Calculated properties

Task: estimate the DFT (r2SCAN) result for a Si dangling bond (backed by two C and one N) with B in place of the Si near the interface of nitrided SiO2 on 4H-SiC(11-20) (0.7 Å into the 4H-SiC from interface 1) (remark: one site in one model; not checked against measurements).
Answer: passivation reaction energy (negative if exothermic) exchanging atoms with α-rhombohedral B and Si (Fermi level at mid-gap of 4H-SiC) -0.33 eV